DFT results

When the (101) surface of rutile (P42/mnm) GeO2 (water chemical potential of -1.5 eV referenced to the isolated H2O molecule at 0 K, most stable termination found) is calculated with r2SCAN+rVV10 (remark: not checked against measurements), the Γ_H2O is 4.3 H2O per nm².